Ti6IrPd in Pm-3, cubic, Cu_Ir, substitution level 1/4; PBEsol; substitutional energy: 1.88 eV
wurtsalt ZnZrN2 in P3m1, trigonal, Si_N (6-fold site), substitution level 1/18; r2SCAN+D3(BJ); substitutional energy: 4.34 eV
InAsS3 in Pnma, Bi substituting for As, 1 in 8; HSE06+D3(BJ) (remark: doubtful: it includes the strain energy of another functional's geometry); substitutional energy: -0.99 eV
CrPt6In in P4/mmm, tetragonal, Mn_Cr, substitution level 1/4; BEEF-vdW (remark: doubtful: it includes the strain energy of another functional's geometry); substitutional energy: -0.57 eV